Experiment gives Cd4SiSe6 (Cc) a density of 5.5591 g/cm³ (α, monoclinic, calculated from lattice parameters, X-ray). According to r²SCAN+rVV10, Cd4SiSe6 [Cc] has a density of 5.52 g/cm³, an energy above competing phases of -15 meV/atom and a cohesive energy of 3.08 eV/atom.

According to r²SCAN, Er3Pt4 [R-3] (remark: 4f moments left out) has a net moment of 0.00 μB/atom.